DFT results

With r²SCAN, we obtain for tetragonal LaHgGa2Al4 (P4/mmm, tetragonal) an electronic density of states near the Fermi level (within about 0.2 eV) of 0.310 states/eV per atom, a VRH shear modulus G of 38.80 GPa, an E_VRH of 99.39 GPa, a C11 of 100.7 GPa, a C12 of 61.40 GPa and a C13 of 54.80 GPa. With LDA, we obtain for orthorhombic Ca3Cu2O5 (Immm, orthorhombic) an electronic density of states near the Fermi level (within about 0.2 eV) of 0.230 states/eV per atom. Calculations on tetragonal Sc5IrIn4 (P4/mmm, tetragonal) with PBEsol yield a formation energy per atom of -0.60 eV/atom. Calculations on monoclinic RbLiH2Br2Cl2 (C2, monoclinic) (C2 site ordering, fraction of unlike pairs = 44%) with HSE06 yield a formation energy per atom of -1.17 eV/atom. Calculations on tetragonal Fe3Pt12Al (P4/mmm, tetragonal) (under biaxial strain of +0.75% in the (001) plane) with PBEsol yield a volume of 14.5 Å3/atom. Calculations on TaTi3Al8 (Cm) with r²SCAN yield a calculated density of 4.751 g/cm^3, a mean NN distance of 2.714 Å, a cell length a of 7.813 Å, a cell parameter along the b axis of 7.976 Å, a unit-cell parameter c of 6.369 Å and a conventional-cell β of 107.8 °. Calculations on orthorhombic BrI (Cmcm, orthorhombic) (under biaxial strain of -2% in the (001) plane) with HSE06+D3 yield a longest Br–neighbour distance in the first coordination sphere of 2.713 Å and a strain perpendicular to the (001) plane of 1.353 %. With PBEsol+DMFT, we obtain for rhombohedral CaRhF6 (R-3m, rhombohedral) a largest persistent d-electron local moment in the paramagnet of 0.918 μB and a highest instantaneous on-site magnetic moment of the d electrons of 1.352 μB. With LDA, we obtain for hexagonal Fe3Sn2Ge (P6/mmm, hexagonal) (120° magnetic order) (remark: doubtful) an electronic density of states near the Fermi level (within about 0.2 eV) of 1.239 states/eV per atom. With HSE06, we obtain for MoPd4 (I4/mmm) a calculated energy band gap of 0.00 eV. With HISS, we obtain for triclinic Fe3As2O8 (P-1, triclinic) (under biaxial strain of -2% in the (001) plane) a largest local magnetic moment (spin contribution) of 3.548 μB. Calculations on orthorhombic CdP2 (Pna2_1, orthorhombic) (3 GPa) with HSE06 yield a conduction-band effective mass of 0.47 m0. Calculations on monoclinic AlVNb2O8 (Cm, monoclinic) (ferromagnetic (110) sheets with alternating magnetization) with r²SCAN yield a largest local magnetic moment (spin contribution) of 1.754 μB and an energy difference E − EFM (reference initialized as FM) of -13.13 meV per V atom. With PBEsol, we obtain for tetragonal Sr2Y2O5 (P4/mmm, tetragonal) a formation energy per atom of -3.06 eV/atom. Calculations on ZrTeSe (P1) with PBEsol yield a cell length a of 3.714 Å, a cell parameter along the b axis of 5.707 Å, a unit-cell parameter c of 7.322 Å, a calculated density of 7.068 g/cm^3 and a mean NN distance of 2.800 Å. With OFR2, we obtain for hexagonal HfTiAsP (P6_3mc, hexagonal) a volume of 17.2 Å3/atom. With PBEsol+DMFT, we obtain for hexagonal V2GaSi (P6_3/mmc, hexagonal) a largest persistent d-electron local moment in the paramagnet of 0.342 μB, a highest instantaneous on-site magnetic moment of the d electrons of 1.913 μB and a quasiparticle mass enhancement factor m*/mb of 1.382. Calculations on orthorhombic MgZnGa2Al2O8 (Imm2, orthorhombic) with PBE0 yield a calculated energy band gap of 6.13 eV. With PBEsol, we obtain for cubic HfZrPtCo (F-43m, cubic) a lowest optical phonon frequency at Γ (imaginary shown as negative) of 39.90 cm⁻¹. Calculations on monoclinic Cd5HgS3Te3 (Cm, monoclinic) (under biaxial strain of +0.8% in the (001) plane) with HLE17 yield a hole conductivity effective mass (directional harmonic mean) of 0.351 m0. Calculations on Fe3CoPdMn (P3m1) with LDA yield an electronic density of states near the Fermi level (within about 0.2 eV) of 1.287 states/eV per atom, a spin polarization near EF of -25.26 % and a largest local magnetic moment (spin contribution) of 3.103 μB. With rMS-RPBEl, we obtain for trigonal Mg4PbSiO8 (P3m1, trigonal) a hole conductivity effective mass (directional harmonic mean) of 3.484 m0. Calculations on OsRhPtNi (Pmmm) (+1.2% biaxial strain in the (010) plane) with PBEsol yield an electronic density of states near the Fermi level (within about 0.2 eV) of 1.497 states/eV per atom, an avg. Fermi velocity vF of 2.966 10⁵ m/s, a strain-induced change in total energy of 5.534 meV/atom and an average in-plane stress (tensile positive) of 5.343 GPa. Calculations on C4H21NO6 (P21/m) (at 1 GPa) with r2SCAN+D3(BJ) yield a lowest optical phonon frequency at Γ (imaginary shown as negative) of 44.66 cm⁻¹.